* alpha-GaN, Au_i center, charge +2, spin 1/2, about Cs symmetry, nucleus: N with 2 Ga at 1.89 Å and 1 Au at 1.90 Å, with the most spin: r2SCAN on HSE06 geometries ¹⁴N NQCC 3.35 MHz, integrated spin magnetization in the atom's Voronoi volume 0.699 electrons
* wurtzite AlN, Ga_Al–V_Al complex, charge -1, spin 1, about C1 symmetry, nucleus: N with 2 Al at 1.86 Å and 1 Ga at 1.92 Å, 3.53 Å from the atom with the most spin: r2SCAN on HSE06 geometries ¹⁴N NQCC 4.49 MHz, integrated spin magnetization in the atom's Voronoi volume 0.752 electrons
* zinc-blende BN, Be_B–Be_B complex, charge -1, spin 1/2, about C2v symmetry, nucleus: N with 4 B at 1.55 to 1.57 Å, 2.47 Å from the atom with the most spin, mean of 4 alike: r2SCAN on HSE06 geometries ¹⁴N NQCC 0.23 MHz, integrated spin magnetization in the atom's Voronoi volume 0.028 electrons